Task: estimate the vdW-DF3-opt1 result for AgAu$_{3}$BaMg$_{6}$ [Amm2] (remark: doubtful: it includes the strain energy of another functional's geometry).
Answer: formation energy -0.50 eV per atom